First-principles data

tetragonal (P42/nmc) HfO2 with Mg on 3.12% of the cation sites and compensating vacancies on 1.56% of the O sites, clamped to the polar phase's (111) plane at +1% biaxial strain, in its own lowest orientation, one quasi-random Hf31MgO63 cell | r2SCAN+rVV10 (remark: the tetragonal cell is distorted, and is tetragonal only on average) | effective coordination number of Mg: 5.5 | d_mean(Mg), bond length: 2.112 Å | effective coordination number of Hf: 6.5 | d_mean(Hf), bond length: 2.129 Å | effective coordination number of O: 3.3 | d_mean(O), bond length: 2.130 Å